Computed values

Within DFT-HSE06, MgZrO<sub>3</sub> (R3c, No. 161) is found to have a calculated E<sub>g</sub> of 6.46 eV.
Within DFT-r2SCAN, ordered Sn<sub>0.25</sub>Si<sub>0.25</sub>Ge<sub>0.5</sub> (Fmm2, No. 42) (+3% biaxial strain in the (010) plane) is found to have a calculated E<sub>g</sub> of 0.00 eV.
ZrSiC<sub>2</sub> (P3m1, No. 156) (-2.4% biaxial strain in the (0001) plane) was studied in AM05, where its calculated E<sub>g</sub> equals 0.36 eV.
CdAl<sub>4</sub>As<sub>4</sub>Te (R3m, No. 160) was studied in optB86b-vdW, where its calculated E<sub>g</sub> equals 0.71 eV.
Within rev-vdW-DF2, Nb<sub>2</sub>WAlC<sub>2</sub> (P6<sub>3</sub>mc, No. 186) is found to have a calculated E<sub>g</sub> of 0.00 eV.
Experimentally, unstrained C (phase not stated) has a band gap of 5.47 eV (indirect). C (R-3m) (+3.6% uniaxial strain along [0001]) was studied in r2SCAN+rVV10, where its calculated E<sub>g</sub> equals 0.00 eV.
MgCd2S2Se (I-4m2) (+1.6% biaxial strain in the (001) plane) was studied in DFT-HSE06, where its calculated E<sub>g</sub> equals 2.41 eV.
MgPb<sub>2</sub>HgTe<sub>4</sub> (Pm, No. 6) (on the lattice of MgCd2HgTe4) was studied in DFT-HSE06, where its calculated E<sub>g</sub> equals 0.00 eV.
Within DFT-HSE06, La<sub>2</sub>Fe<sub>2</sub>Al<sub>2</sub>C (C2/m, No. 12) (+0.8% biaxial strain in the (001) plane) is found to have a calculated E<sub>g</sub> of 0.00 eV.
Within DFT-r2SCAN, In2Al2PAs3 (P-4m2) (-1% biaxial strain in the (110) plane) is found to have a calculated E<sub>g</sub> of 1.39 eV.
IrSiSe (P2<sub>1</sub>/c, No. 14) was studied in AM05, where its calculated E<sub>g</sub> equals 1.03 eV.
In3BN4 (P-43m) was studied in sX-LDA, where its calculated E<sub>g</sub> equals 0.32 eV.